Computed values

- SrHfO3 (Pnma): r2SCAN magnetic moment 0.00 μ_B/atom